{"formula": "beta-silver cadmium iodide", "sg": "I-42m, No. 121", "xc": "GFN1-xTB (tight binding)", "me* [m₀]": 0.55}
{"formula": "monoclinic Mo4WSe10", "sg": "Cm, No. 8", "xc": "rVV10", "remark": "doubtful", "me* [m₀]": 0.65}
{"formula": "monoclinic CdPbBr2I2", "sg": "C2/m, No. 12", "xc": "DFT (LDA)", "me* [m₀]": 0.34}
{"formula": "MgHgZn2Te4", "sg": "I-4", "xc": "DFT-r2SCAN", "me* [m₀]": 0.11}
{"formula": "hexagonal CsBrClF", "sg": "P63mc, No. 186", "xc": "DFT-PBEsol", "me* [m₀]": 1.03}
{"formula": "Zr4O4Te3S", "sg": "I4mm", "xc": "TASK", "remark": "doubtful", "me* [m₀]": 0.38}
{"formula": "rhombohedral germanium diiodide (GeI2)", "sg": "R-3m, No. 166", "case": "free-standing 2D crystal, 1 layer", "xc": "DFT-HSE06", "me* [m₀]": 0.23}
{"formula": "monoclinic Bi4Te4SeS", "sg": "P2/m, No. 10", "xc": "DFT (LDA)", "remark": "doubtful: the gap is so narrow that the bands may be inverted", "me* [m₀]": 0.07}
{"formula": "hexagonal CoSr3C3N3", "sg": "P63/m, No. 176", "xc": "DFT-PBEsol", "me* [m₀]": 0.94}
{"formula": "InSeO3F", "sg": "P21/m", "xc": "DFT (LDA)", "me* [m₀]": 0.57}
{"formula": "monoclinic Bi2Sb4SeTe8", "sg": "C2/m, No. 12", "case": "free-standing 2D crystal, 1 layer", "xc": "r²SCAN+D3(BJ)", "me* [m₀]": 0.11}
{"formula": "triclinic AlPTe2Se2", "sg": "P1, No. 1", "xc": "SCAN", "me* [m₀]": 0.56}
{"formula": "cubic GaCoTaLi", "sg": "F-43m, No. 216", "xc": "r²SCAN+rVV10", "me* [m₀]": 3.16}
{"formula": "Sn2ZnO3", "sg": "Pmn21", "xc": "r²SCAN+D3(BJ)", "me* [m₀]": 0.44}
{"formula": "trigonal CoLiNa2H6", "sg": "P-3m1, No. 164", "xc": "DFT-HSE06", "me* [m₀]": 0.67}
{"formula": "RbO4Br", "sg": "Pnma", "xc": "DFT-r2SCAN", "me* [m₀]": 0.79}
{"formula": "orthorhombic NaK2I3", "sg": "Immm, No. 71", "xc": "SCAN+rVV10", "me* [m₀]": 0.33}
{"formula": "AcZnPO", "sg": "P4/nmm", "xc": "r²SCAN+D3(BJ)", "me* [m₀]": 0.25}
{"formula": "triclinic Fe2Sb2SeS", "sg": "P-1, No. 2", "xc": "DFT-r2SCAN", "remark": "doubtful", "me* [m₀]": 3.71}
{"formula": "orthorhombic PtSrO3", "sg": "Cmcm, No. 63", "xc": "DFT-PBEsol", "me* [m₀]": 1.24}
{"formula": "hexagonal Ca9Te2SeC9", "sg": "P-62m, No. 189", "xc": "DFT-r2SCAN", "remark": "doubtful", "me* [m₀]": 1.19}
{"formula": "orthorhombic Zn3PbSSe3", "sg": "Pmm2, No. 25", "xc": "BLYP", "me* [m₀]": 0.35}
{"formula": "trigonal KCsTeSe", "sg": "P3m1, No. 156", "xc": "DFT-r2SCAN", "me* [m₀]": 0.37}
{"formula": "rhombohedral WNa3O3F3", "sg": "R3, No. 146", "xc": "HLE17", "me* [m₀]": 4.37}
{"formula": "monoclinic CuI2Br", "sg": "P21/m, No. 11", "xc": "DFT-r2SCAN", "me* [m₀]": 1.76}
{"formula": "tetragonal NiAsO4", "sg": "I41md, No. 109", "xc": "HISS", "remark": "doubtful", "me* [m₀]": 1.88}
{"formula": "rhombohedral Au3Na2RbSb2", "sg": "R-3m, No. 166", "xc": "SOGGA11", "me* [m₀]": 0.19}
{"formula": "tetragonal BiMgBaH", "sg": "P4/nmm, No. 129", "xc": "DFT-r2SCAN", "me* [m₀]": 0.34}
{"formula": "rhombohedral K3Cs3TeS2Se3", "sg": "R3, No. 146", "xc": "DFT-r2SCAN", "me* [m₀]": 0.45}
{"formula": "chalcopyrite ZnGeSb2", "sg": "I-42d", "xc": "HISS", "remark": "doubtful", "me* [m₀]": 0.05}
{"formula": "Ge2N2S", "sg": "Cmc21", "xc": "DFT-r2SCAN", "me* [m₀]": 0.34}
{"formula": "trigonal Ga2AlB3N6", "sg": "P31m, No. 157", "xc": "DFT-PBEsol", "me* [m₀]": 0.57}